Q: What does r2SCAN+rVV10 give for RhNi$_3$Al$_4$ (P4/mmm, tetragonal)?
A: The N(E) within ~0.2 eV of E$_F$ is 0.359 states/eV per atom.

Q: What does r2SCAN give for LiYbPb(11-20) (P-6m2, hexagonal) (9.7 Å thick film) (remark: doubtful)?
A: The N(E) within ~0.2 eV of E$_F$ is 4.848 states/eV per atom.

Task: estimate the r2SCAN result for Ni$_4$ZnAl(100) (C2/m, monoclinic) (15.3 Å thick film).
Answer: N(E) within ~0.2 eV of E$_F$ 0.867 states/eV per atom

Q: What does r2SCAN give for Zn$_2$SnAs$_3$(010) (Cc, monoclinic) (18.3 Å thick film)?
A: The N(E) within ~0.2 eV of E$_F$ is 0.434 states/eV per atom.